DFT results

- InGaZnO4 (amorphous, low density, 5.53 g/cm³), In atom (bonded to 6 O; 2.72 Å from the defect) at interstitial H (charge +1; as a hydroxyl; nearest metals Zn at 2.4 Å, In at 2.6 Å, In at 2.7 Å, Ga at 2.9 Å and In at 3.4 Å): r2SCAN (remark: not checked against measurements; a learned potential made the glass; includes a lasting rearrangement of the glass; without the cell's charged background, about 0.2 eV higher per unit of positive charge; with the core hole its sign may differ) initial-state In 1s binding-energy shift (relative to its element's mean in the defect-free film) -0.23 eV, initial-state In 1s binding-energy shift (relative to the same atom without the defect) 0.14 eV